Relaxed structures from a DFT study of interstitial O near the interface of amorphous Al2O3 on amorphous In3GaZn2O8

They can include metastable forms and reference structures, such as a clean host or a free molecule. Learned potentials proposed many of the starting structures, and made any amorphous part.

A periodic cell (Al52Ga10In30O159Zn20, charge +1, net moment 1 μB), relaxed in r2SCAN:
271
Lattice="11 0 0 0 11 0 0 0 26.1985" pbc="T T T"
O 7.586 9.4 0.249
O 0.422 10.132 0.194
O 9.996 4.789 0.327
In 2.676 3.654 0.542
In 8.23 3.635 0.555
O 5.626 7.102 0.603
Zn 6.945 0.174 0.705
Zn 3.623 0.34 0.717
Ga 5.814 5.207 0.949
O 5.877 3.111 1.039
In 3.561 7.442 0.991
O 1.439 7.779 1.137
In 9.448 9.123 1.088
O 3.926 5.205 1.377
In 0.181 6.127 1.402
Zn 0.071 2.598 1.517
O 3.341 9.69 1.728
O 9.238 2.341 1.821
O 3.344 2.015 1.88
Zn 1.412 9.783 1.932
O 7.394 5.077 1.95
O 1.147 4.139 2.146
O 9.611 7.369 2.328
O 5.927 10.978 2.442
O 0.886 0.905 2.503
O 8.906 10.48 2.606
In 5.495 1.997 2.674
O 4.111 7.454 3.105
Zn 8.467 5.898 3.248
Zn 4.157 4.845 3.344
O 5.233 6.52 3.336
Ga 10.395 0.184 3.411
Ga 2.379 1.62 3.439
O 0.738 6.602 3.629
O 0.309 9.51 3.61
In 4.374 9.656 3.566
Zn 8.954 2.743 3.652
O 7.263 1.916 3.953
O 4.823 3.275 4.073
Ga 10.334 7.822 4.058
In 0.816 4.543 4.234
In 7.327 10.724 4.247
O 3.426 0.389 4.342
O 9.625 4.484 4.254
Zn 2.503 7.096 4.401
O 6.073 9.072 4.55
O 10.108 1.431 4.692
O 2.874 5.257 4.73
O 1.754 2.678 4.812
O 8.558 7.261 4.773
In 6.433 7.079 5.044
O 2.95 8.764 5.208
Zn 1.21 9.585 5.405
In 6.248 2.886 5.587
O 6.957 5.036 5.744
O 8.764 10.161 5.731
O 10.862 8.126 5.867
O 6.232 0.588 5.994
Zn 4.234 0.673 6.086
Zn 1.028 1.725 6.375
In 9.279 4.47 6.362
O 0.728 4.926 6.372
In 2.826 4.109 6.477
O 4.994 6.846 6.494
In 9.268 0.992 6.592
O 4.383 2.583 6.594
O 7.969 2.805 6.794
In 8.953 8.345 6.855
O 0.79 10.799 6.852
Zn 0.478 6.661 7.057
O 10.451 2.644 7.196
In 3.849 8.362 7.169
Zn 5.805 5.316 7.352
O 9.462 6.222 7.555
O 4.238 10.394 7.628
O 2.036 2.615 7.814
O 7.126 8.637 7.834
O 1.79 7.907 7.855
In 6.452 10.732 7.925
O 4.047 4.717 8.191
Ga 0.863 9.576 8.239
O 8.387 0.543 8.442
In 3.971 2.506 8.7
O 10.144 9.021 8.714
O 5.896 1.644 8.927
In 7.687 2.731 8.909
O 6.786 4.766 8.955
In 0.331 3 9.108
Zn 8.61 5.553 9.228
O 4.336 8.096 9.275
O 9.382 3.794 9.728
Zn 2.257 7.576 9.83
In 6.527 8.11 9.791
O 1.807 9.676 9.825
In 3.994 10.144 9.9
O 10.872 1.135 9.988
O 3.295 1.089 10.093
In 4.756 5.192 10.124
O 6.166 10.157 10.093
In 9.146 0.079 10.32
O 8.475 7.168 10.331
Ga 10.13 8.018 10.311
O 1.801 3.728 10.38
O 0.513 6.89 10.58
Zn 1.49 0.426 10.658
O 4.614 3.238 10.733
Zn 5.869 1.622 10.943
O 7.883 1.677 10.938
O 3.164 6.345 11.063
O 5.982 6.525 11.121
O 9.829 9.481 11.495
Ga 2.965 2.732 11.561
In 1.403 5.306 11.823
In 9.098 3.014 11.934
O 3.725 9.561 12.013
Zn 7.808 6.448 12.116
O 2.002 1.302 12.293
In 4.467 7.505 12.294
O 10.801 3.979 12.389
O 7.848 4.588 12.574
O 5.257 1.214 12.71
O 6.225 8.568 12.703
O 2.883 4.08 12.824
Zn 5.493 10.338 12.866
O 9.957 1.346 13.214
Ga 9.905 8.952 13.293
O 8.683 7.564 13.467
Ga 0.764 1.419 13.595
In 2.435 9.479 13.648
O 0.612 8.379 13.697
O 0.883 5.666 13.969
O 3.372 7.537 13.998
Al 10.929 4.23 14.116
Ga 5.868 2.056 14.203
O 5.646 3.896 14.25
Al 7.48 4.245 14.269
O 7.694 2.428 14.384
Zn 3.805 4.477 14.365
In 7.12 8.491 14.591
O 1.282 10.955 14.582
O 0.888 2.878 14.697
O 6.36 10.459 14.681
O 9.397 9.918 14.807
O 9.399 4.519 14.944
Al 0.737 7.087 14.915
In 9.1 1.067 15.184
O 7.248 5.72 15.339
O 3.037 9.39 15.714
O 10.189 7.253 15.82
Al 3.612 7.632 15.847
O 5.239 1.571 15.925
O 4.021 5.763 15.893
Al 8.954 5.965 15.919
O 5.593 7.679 15.935
O 1.89 6.874 16.2
Al 6.132 0.062 16.301
O 2.982 3.517 16.256
Al 9.752 8.955 16.299
Al 1.793 10.526 16.281
Al 5.739 5.851 16.386
Al 1.196 2.639 16.454
O 10.357 2.064 16.644
O 8.065 8.458 16.611
Al 2.345 5.185 16.686
O 7.82 0.394 16.781
O 2.015 1.151 16.886
Al 4.515 2.867 16.948
O 0.259 9.718 16.946
O 0.622 4.299 17.02
O 5.716 4.176 17.21
Al 9.766 3.566 17.406
O 5.475 9.838 17.385
O 8.877 5.147 17.486
Al 6.518 8.269 17.477
O 8.027 2.875 17.812
O 3.823 7.748 17.839
O 6.611 6.401 17.95
Al 7.257 4.451 18.088
O 2.562 10.26 18.205
Al 7.907 1.222 18.342
Al 4.059 9.401 18.329
O 4.181 2.026 18.442
O 2.525 5.297 18.44
Al 2.515 1.141 18.717
Al 0.813 9.626 18.686
O 1.414 2.587 18.848
Al 2.688 6.96 18.937
O 6.457 0.595 19.148
Al 1.094 4.376 19.1
O 10.172 3.5 19.199
O 1.312 8.004 19.161
O 6.82 8.546 19.224
O 10.142 9.103 19.304
O 9.318 0.899 19.367
O 0.017 5.761 19.437
O 0.769 0.221 19.575
Al 10.872 1.868 19.567
Al 7.205 6.821 19.672
O 7.503 4.73 19.847
Al 5.051 1.529 19.947
Al 10.655 7.446 19.921
Al 9.423 5.055 19.972
O 8.909 6.818 20.047
O 4.514 9.345 20.11
Al 6.37 9.985 20.27
Al 9.472 10.377 20.28
O 3.332 0.865 20.39
O 3.421 6.785 20.525
O 5.913 6.378 20.822
O 5.905 2.799 20.94
O 1.785 4.353 20.932
O 7.955 10.225 21.063
Al 4.829 7.767 21.244
O 0.406 1.929 21.307
Al 6.113 4.616 21.252
O 5.529 0.322 21.358
Al 0.94 0.213 21.474
O 2.046 9.828 21.544
Al 3.771 10.453 21.474
Al 2.947 5.51 21.631
O 0.164 7.408 21.63
O 9.818 4.669 21.673
O 10.393 10.434 21.763
O 6.188 8.751 21.931
Al 1.342 3.12 22.132
O 4.37 4.571 22.151
Al 6.497 1.581 22.264
Al 1.696 8.17 22.386
O 3.648 8.309 22.535
O 8.168 2.138 22.583
Al 0.173 5.748 22.552
Al 7.559 9.55 22.645
O 7.186 4.79 22.739
Al 8.728 3.866 22.794
O 1.948 6.343 22.821
O 2.778 2.398 22.934
O 3.957 10.887 23.302
O 1.014 0.439 23.444
Al 4.172 3.363 23.426
O 0.672 4.09 23.389
O 6.985 0.029 23.54
O 8.989 8.903 23.498
Al 10.451 10.041 23.464
O 5.61 2.339 23.63
Al 2.654 0.883 23.859
O 0.742 8.828 23.858
O 10.1 5.938 23.952
O 5.056 6.423 24.044
Al 4.169 7.88 24.143
Al 6.593 5.697 24.161
Al 8.598 1.583 24.281
Al 5.401 10.74 24.323
O 9.273 3.328 24.419
Al 9.322 7.391 24.444
O 9.841 0.356 24.604
O 7.619 7.025 24.822
O 5.412 9.038 24.8
Al 10.831 4.178 24.984
O 4.043 3.369 25.196
O 2.845 8.066 25.287
Al 0.532 0.739 25.358
Al 5.742 2.572 25.504
O 6.595 4.498 25.461
O 2.358 0.756 25.552
Al 1.057 8.48 25.608
O 7.517 1.795 25.691
O 5.225 0.71 25.803
O 0.451 2.491 25.804
O 1.299 5.081 25.824
Al 6.589 8.134 25.779
O 10.302 7.828 25.851

A periodic cell (Al52Ga10In30O159Zn20, charge +2), relaxed in r2SCAN:
271
Lattice="11 0 0 0 11 0 0 0 26.1985" pbc="T T T"
O 0.402 10.134 0.19
O 7.548 9.396 0.276
O 9.89 4.786 0.375
In 8.171 3.621 0.531
In 2.591 3.678 0.496
O 5.573 7.086 0.59
Zn 6.91 0.19 0.688
Zn 3.587 0.366 0.715
Ga 5.739 5.177 0.912
O 5.828 3.083 1.039
In 3.512 7.421 0.962
O 1.411 7.787 1.14
In 9.436 9.136 1.069
O 3.869 5.191 1.39
In 0.221 6.054 1.373
Zn 0.017 2.585 1.538
O 3.328 9.698 1.705
O 9.18 2.255 1.755
O 3.312 2.039 1.892
O 7.291 5.047 1.929
Zn 1.398 9.769 1.919
O 1.102 4.056 2.239
O 9.62 7.399 2.324
O 5.921 0.012 2.439
O 0.88 0.88 2.53
O 8.916 10.462 2.62
In 5.41 2.025 2.707
Zn 8.478 5.938 3.033
O 4.074 7.452 3.087
Zn 4.074 4.838 3.33
O 5.171 6.504 3.349
Ga 10.399 0.155 3.446
Ga 2.359 1.609 3.446
In 4.391 9.653 3.51
Zn 8.923 2.747 3.567
O 0.726 6.565 3.629
O 0.32 9.485 3.615
O 7.236 1.944 3.918
O 9.53 4.508 4.048
Ga 10.338 7.789 4.061
O 4.8 3.329 4.161
In 7.349 10.731 4.183
O 3.524 0.424 4.306
In 0.719 4.485 4.283
Zn 2.461 7.106 4.363
O 6.1 9.085 4.501
O 10.074 1.48 4.639
O 2.786 5.261 4.78
O 8.585 7.097 4.812
O 1.792 2.633 4.886
In 6.438 7.101 4.979
O 3.008 8.738 5.197
Zn 1.248 9.527 5.367
In 6.336 2.882 5.604
O 6.882 5.053 5.723
O 8.839 10.155 5.65
O 10.867 8.123 5.873
O 6.383 0.611 6.015
Zn 4.336 0.605 6.052
In 9.038 4.926 6.099
In 3.064 3.968 6.317
O 0.249 4.884 6.307
In 9.184 1.038 6.499
Zn 1.153 1.633 6.472
O 5.087 6.907 6.518
O 4.511 2.482 6.638
O 8.156 2.974 6.746
In 8.98 8.455 6.918
O 1.117 10.705 6.852
Zn 0.44 6.614 7.048
In 3.862 8.364 7.169
O 10.611 2.143 7.444
Zn 5.842 5.385 7.393
O 9.369 6.417 7.604
O 4.304 10.391 7.621
O 2.104 2.784 7.774
O 1.8 7.82 7.862
O 7.163 8.724 7.92
In 6.456 10.771 7.987
O 4.128 4.704 8.169
Ga 0.944 9.522 8.231
O 8.392 0.569 8.405
In 4.01 2.532 8.728
O 10.192 9.13 8.762
O 5.956 1.709 8.937
In 7.787 2.766 8.866
O 6.833 4.79 8.962
In 0.376 3.021 9.147
Zn 8.654 5.594 9.239
O 4.338 8.11 9.29
O 9.447 3.851 9.7
Zn 2.317 7.532 9.826
O 1.832 9.673 9.847
In 6.561 8.16 9.861
In 3.99 10.158 9.916
O 3.256 1.103 10.051
In 4.834 5.177 10.134
In 9.22 0.074 10.241
O 6.136 10.206 10.156
O 10.86 1.294 10.302
Ga 10.178 8.046 10.333
O 1.865 3.733 10.393
O 8.517 7.204 10.365
O 0.56 6.902 10.578
Zn 1.484 0.417 10.694
O 4.649 3.226 10.766
O 7.946 1.68 10.894
Zn 5.964 1.644 10.95
O 3.219 6.311 11.074
O 6.025 6.536 11.145
O 9.87 9.508 11.502
Ga 2.996 2.716 11.58
In 1.437 5.315 11.837
In 9.198 2.964 11.898
O 3.757 9.572 12.037
Zn 7.883 6.397 12.114
O 2.073 1.275 12.334
In 4.492 7.494 12.312
O 10.854 3.987 12.387
O 7.909 4.539 12.547
O 5.294 1.221 12.698
O 6.235 8.598 12.7
O 2.902 4.066 12.849
Zn 5.496 10.35 12.871
O 9.99 1.374 13.268
Ga 9.918 8.968 13.294
O 8.688 7.577 13.449
Ga 0.801 1.419 13.614
O 0.619 8.374 13.696
In 2.442 9.475 13.659
O 0.909 5.666 13.976
O 3.38 7.532 13.998
Al 10.955 4.226 14.119
Ga 5.88 2.068 14.208
O 5.665 3.908 14.211
Al 7.516 4.232 14.248
O 7.697 2.423 14.413
Zn 3.823 4.464 14.395
In 7.143 8.491 14.596
O 1.283 10.941 14.592
O 0.922 2.883 14.711
O 6.353 10.456 14.669
O 9.39 9.914 14.809
O 9.418 4.516 14.932
Al 0.742 7.087 14.92
In 9.111 1.071 15.202
O 7.265 5.716 15.317
O 3.048 9.386 15.716
O 10.188 7.251 15.815
O 5.228 1.571 15.914
O 4.029 5.765 15.898
Al 8.964 5.953 15.914
Al 3.621 7.63 15.854
O 5.604 7.677 15.923
O 1.895 6.877 16.205
Al 6.121 0.062 16.295
O 2.992 3.524 16.262
Al 9.754 8.952 16.302
Al 1.801 10.519 16.291
Al 5.756 5.847 16.371
Al 1.205 2.64 16.475
O 8.066 8.462 16.614
O 10.37 2.065 16.654
Al 2.349 5.188 16.693
O 7.809 0.391 16.776
O 2.031 1.148 16.883
O 0.259 9.714 16.947
Al 4.519 2.863 16.953
O 0.624 4.305 17.03
O 5.728 4.169 17.19
Al 9.765 3.561 17.413
O 5.47 9.834 17.375
O 8.88 5.14 17.481
Al 6.517 8.267 17.474
O 8.031 2.868 17.816
O 3.825 7.746 17.838
O 6.614 6.395 17.939
Al 7.258 4.445 18.084
O 2.556 10.252 18.201
Al 7.894 1.215 18.343
Al 4.058 9.4 18.329
O 4.181 2.027 18.443
O 2.52 5.296 18.447
Al 2.514 1.137 18.717
Al 0.807 9.626 18.689
O 1.406 2.58 18.832
Al 2.685 6.963 18.934
O 6.445 0.586 19.146
Al 1.089 4.367 19.099
O 10.171 3.501 19.205
O 1.301 7.998 19.162
O 6.808 8.539 19.222
O 10.131 9.101 19.3
O 9.308 0.892 19.363
O 0.013 5.756 19.458
O 0.762 0.219 19.573
Al 10.862 1.86 19.563
Al 7.19 6.812 19.668
O 7.499 4.73 19.842
Al 5.045 1.526 19.949
Al 10.64 7.448 19.907
Al 9.408 5.043 19.985
O 8.902 6.814 20.041
O 4.5 9.341 20.109
Al 6.353 9.978 20.272
Al 9.453 10.372 20.279
O 3.323 0.864 20.383
O 3.411 6.778 20.523
O 5.9 6.369 20.817
O 5.902 2.795 20.939
O 1.76 4.34 20.931
O 7.938 10.217 21.063
Al 4.814 7.758 21.247
O 0.383 1.925 21.303
Al 6.1 4.608 21.254
O 5.513 0.318 21.357
Al 0.918 0.212 21.477
O 2.028 9.831 21.538
Al 3.756 10.456 21.469
Al 2.932 5.495 21.612
O 0.142 7.402 21.629
O 9.794 4.675 21.686
O 10.377 10.42 21.76
O 6.169 8.743 21.928
Al 1.303 3.117 22.146
O 4.348 4.561 22.142
Al 6.483 1.573 22.272
Al 1.687 8.19 22.39
O 3.623 8.305 22.531
O 8.152 2.142 22.596
Al 0.14 5.727 22.575
Al 7.534 9.546 22.647
O 7.168 4.792 22.74
Al 8.71 3.868 22.818
O 1.909 6.346 22.782
O 2.746 2.395 22.927
O 3.925 10.881 23.299
O 0.985 0.436 23.446
Al 4.141 3.356 23.423
O 0.635 4.085 23.404
O 6.955 0.021 23.533
O 8.962 8.895 23.496
Al 10.422 10.039 23.465
O 5.574 2.326 23.622
O 0.717 8.826 23.847
Al 2.626 0.884 23.856
O 10.074 5.939 23.972
O 5.022 6.423 24.02
Al 4.148 7.887 24.141
Al 6.555 5.694 24.157
Al 8.589 1.599 24.292
Al 5.372 10.736 24.316
O 9.258 3.339 24.442
Al 9.282 7.389 24.455
O 9.813 0.352 24.608
O 7.583 7.017 24.833
O 5.392 9.035 24.797
Al 10.821 4.244 25.039
O 4.005 3.354 25.191
O 2.815 8.078 25.27
Al 0.499 0.737 25.362
O 6.526 4.48 25.441
Al 5.692 2.558 25.497
O 2.322 0.788 25.552
Al 1.027 8.468 25.601
O 7.472 1.79 25.673
O 5.185 0.702 25.796
O 0.406 2.485 25.842
O 10.273 7.841 25.84
Al 6.556 8.131 25.791
O 1.28 5.105 25.874

A periodic cell (Al52Ga10In30O159Zn20), relaxed in r2SCAN:
271
Lattice="11 0 0 0 11 0 0 0 26.1985" pbc="T T T"
O 0.377 10.166 0.199
O 7.483 9.39 0.317
In 8.111 3.598 0.448
O 9.694 4.91 0.406
In 2.428 3.662 0.47
O 5.448 7.035 0.472
Ga 5.49 5.123 0.723
Zn 6.868 0.201 0.753
Zn 3.571 0.375 0.761
O 5.877 3.079 1.013
In 3.437 7.447 1.083
In 9.394 9.152 1.092
O 1.332 7.832 1.172
O 3.729 5.161 1.363
In 0.194 6.05 1.405
Zn 10.927 2.568 1.597
O 9.068 2.308 1.738
O 3.295 9.708 1.724
O 3.281 2.058 1.905
Zn 1.355 9.792 1.936
O 0.998 4.057 2.275
O 6.63 5.053 2.251
O 5.861 0.106 2.445
O 9.665 7.478 2.372
O 0.834 0.882 2.545
O 8.891 10.505 2.618
In 5.331 2.14 2.756
O 6.905 6.42 2.764
O 3.995 7.261 3.13
Zn 8.712 5.972 3.15
Zn 4.086 5.162 3.332
Ga 10.36 0.159 3.505
Ga 2.331 1.584 3.455
In 4.327 9.51 3.531
Zn 8.847 2.761 3.566
O 0.673 6.572 3.685
O 0.326 9.528 3.675
O 7.143 1.991 3.938
O 9.497 4.508 4.074
Ga 10.363 7.859 4.15
O 4.776 3.574 4.163
In 7.292 10.758 4.177
O 3.518 0.393 4.285
In 0.722 4.483 4.323
Zn 2.427 7.152 4.331
O 6.131 9.029 4.37
O 10.024 1.539 4.622
O 2.73 5.307 4.839
In 6.462 7.032 4.788
O 1.794 2.62 4.889
O 8.666 7.216 4.978
O 3.033 8.753 5.239
Zn 1.303 9.582 5.403
In 6.319 2.933 5.615
O 8.859 10.188 5.613
O 6.932 5.07 5.706
Zn 4.342 0.543 6.035
O 6.375 0.556 6.013
O 10.941 8.19 5.959
In 9.041 4.929 6.17
In 3.144 3.942 6.255
O 0.196 4.883 6.326
O 5.15 6.925 6.386
In 9.186 1.062 6.502
Zn 1.188 1.641 6.516
O 4.53 2.427 6.605
O 8.129 2.975 6.758
In 8.96 8.451 6.89
O 1.198 10.72 6.909
Zn 0.45 6.614 7.067
In 3.913 8.316 7.174
Zn 5.902 5.457 7.37
O 10.616 2.119 7.467
O 4.319 10.357 7.628
O 9.406 6.438 7.669
O 2.148 2.84 7.76
O 1.839 7.792 7.895
O 7.199 8.744 7.99
In 6.461 10.771 8.002
O 4.199 4.719 8.118
Ga 0.96 9.493 8.232
O 8.394 0.568 8.404
In 4.022 2.543 8.715
O 10.205 9.154 8.799
O 5.967 1.718 8.923
In 7.798 2.773 8.875
O 6.869 4.816 8.948
In 0.402 3.021 9.124
Zn 8.675 5.605 9.28
O 4.396 8.082 9.286
O 9.463 3.851 9.718
Zn 2.312 7.526 9.847
In 6.584 8.186 9.935
O 1.837 9.661 9.859
In 3.981 10.142 9.904
O 3.266 1.1 10.038
In 4.846 5.191 10.097
In 9.265 0.069 10.211
O 6.114 10.237 10.193
O 10.869 1.324 10.351
O 1.864 3.736 10.401
O 8.527 7.209 10.417
Ga 10.186 8.051 10.352
O 0.557 6.902 10.62
Zn 1.5 0.425 10.692
O 4.657 3.24 10.741
Zn 5.973 1.624 10.938
O 7.965 1.665 10.892
O 3.226 6.311 11.071
O 6.035 6.506 11.164
O 9.873 9.512 11.528
Ga 3.017 2.727 11.578
In 9.233 2.949 11.874
In 1.452 5.301 11.852
O 3.733 9.544 12.028
Zn 7.883 6.377 12.144
O 2.094 1.281 12.342
In 4.499 7.488 12.311
O 10.858 3.993 12.413
O 7.931 4.515 12.572
O 5.294 1.235 12.695
O 6.258 8.59 12.662
Zn 5.509 10.354 12.82
O 2.909 4.064 12.854
O 10.002 1.381 13.294
Ga 9.916 8.956 13.309
O 8.696 7.557 13.492
Ga 0.819 1.424 13.616
O 0.619 8.372 13.73
In 2.449 9.468 13.663
O 0.911 5.658 14.009
O 3.395 7.525 14.01
Al 10.955 4.218 14.141
Ga 5.872 2.054 14.213
O 5.668 3.898 14.238
Al 7.519 4.209 14.265
Zn 3.827 4.478 14.386
O 7.688 2.405 14.455
In 7.12 8.495 14.579
O 1.294 10.941 14.599
O 0.916 2.874 14.736
O 6.331 10.443 14.68
O 9.392 9.912 14.823
Al 0.737 7.08 14.946
O 9.421 4.504 14.969
In 9.12 1.067 15.216
O 7.259 5.698 15.333
O 3.034 9.372 15.735
O 10.189 7.243 15.847
O 5.222 1.561 15.93
O 4.022 5.751 15.912
Al 8.955 5.953 15.928
Al 3.616 7.62 15.862
O 5.596 7.665 15.929
O 1.896 6.87 16.226
Al 6.12 0.051 16.299
O 2.979 3.512 16.298
Al 9.743 8.946 16.312
Al 1.791 10.511 16.299
Al 5.749 5.833 16.378
Al 1.199 2.636 16.497
O 8.055 8.451 16.616
O 10.364 2.058 16.686
Al 2.341 5.178 16.713
O 7.807 0.38 16.793
O 2.013 1.137 16.907
Al 4.508 2.85 16.968
O 0.613 4.303 17.043
O 0.248 9.711 16.963
O 5.714 4.159 17.212
Al 9.761 3.565 17.421
O 5.459 9.827 17.384
O 8.864 5.14 17.497
Al 6.507 8.26 17.475
O 8.021 2.863 17.826
O 6.599 6.39 17.947
O 3.82 7.734 17.858
Al 7.248 4.438 18.095
O 2.548 10.244 18.223
Al 4.049 9.39 18.34
Al 7.885 1.21 18.353
O 4.166 2.013 18.461
O 2.508 5.294 18.47
Al 2.494 1.13 18.739
Al 0.798 9.622 18.707
O 1.397 2.587 18.851
Al 2.675 6.96 18.958
Al 1.068 4.378 19.126
O 6.433 0.582 19.157
O 10.156 3.502 19.218
O 1.292 7.997 19.178
O 6.795 8.538 19.224
O 10.126 9.104 19.325
O 9.296 0.894 19.381
O 10.988 5.763 19.448
O 0.753 0.228 19.582
Al 10.851 1.867 19.575
Al 7.173 6.812 19.676
O 7.478 4.722 19.851
Al 10.627 7.443 19.94
Al 5.028 1.511 19.965
Al 9.396 5.056 19.988
O 8.876 6.819 20.053
O 4.485 9.332 20.123
Al 6.337 9.968 20.28
Al 9.442 10.375 20.297
O 3.302 0.856 20.409
O 3.39 6.781 20.554
O 5.879 6.364 20.82
O 5.889 2.783 20.947
O 1.727 4.353 20.964
O 7.922 10.219 21.069
O 0.372 1.936 21.318
Al 6.078 4.6 21.251
Al 4.797 7.747 21.289
O 5.496 0.306 21.365
Al 0.908 0.222 21.49
O 1.995 9.824 21.542
Al 3.727 10.431 21.488
Al 2.904 5.502 21.649
O 9.776 4.682 21.691
O 0.118 7.407 21.652
O 10.357 10.449 21.78
O 6.166 8.732 21.932
O 4.327 4.543 22.136
Al 1.26 3.139 22.187
Al 6.458 1.566 22.286
Al 1.654 8.174 22.404
O 8.13 2.148 22.608
Al 0.136 5.752 22.589
O 3.606 8.34 22.556
O 7.154 4.795 22.734
Al 7.52 9.551 22.653
Al 8.699 3.878 22.822
O 1.915 6.35 22.832
O 2.71 2.423 22.974
O 3.9 10.898 23.303
O 0.583 4.105 23.436
O 6.919 0.019 23.531
O 0.972 0.444 23.458
Al 4.114 3.38 23.45
O 8.95 8.926 23.506
Al 10.426 10.06 23.485
O 5.535 2.329 23.627
Al 2.606 0.894 23.877
O 4.994 6.422 23.927
O 0.706 8.836 23.869
O 10.037 5.96 23.982
Al 6.54 5.736 24.117
Al 4.093 7.862 24.176
Al 8.576 1.603 24.29
Al 5.341 10.714 24.319
O 9.215 3.359 24.469
Al 9.253 7.419 24.463
O 9.808 0.382 24.62
O 7.544 7.056 24.814
O 5.354 9.023 24.795
Al 10.751 4.351 25.073
O 3.997 3.393 25.232
O 2.785 8.067 25.326
Al 0.49 0.773 25.404
O 6.513 4.529 25.417
Al 5.644 2.484 25.493
O 2.316 0.806 25.572
O 7.427 1.763 25.635
Al 0.998 8.476 25.628
O 5.143 0.686 25.792
O 10.223 7.889 25.843
Al 6.503 8.129 25.812
O 0.406 2.522 25.895
O 1.179 5.164 25.914
